Calculations on the gas-phase ligand exchange Ir(cod)Cp + Al(CH3)3 → Ir(CH3)(cod) + Al(CH3)2Cp (cod: 1,5-cyclooctadiene) with transition-state theory with Eckart tunneling on r2SCAN-D4//ωB97X-D3(BJ) (remark: not checked against measurements; in ωB97M-V at 300 °C it's limited by the products' separation, so only an upper bound; part of the path wasn't followed, so the barrier may be higher) yield a base-10 logarithm of the limiting high-pressure rate constant k_∞ in cm³ molecule⁻¹ s⁻¹ at 100 °C of -30.6, a base-10 logarithm of the limiting high-pressure rate constant k_∞ in cm³ molecule⁻¹ s⁻¹ at 200 °C of -25.9, a base-10 logarithm of the limiting high-pressure rate constant k_∞ in cm³ molecule⁻¹ s⁻¹ at 300 °C of -22.8 and a base-10 logarithm of the limiting high-pressure rate constant k_∞ in cm³ molecule⁻¹ s⁻¹ at 400 °C of -20.6.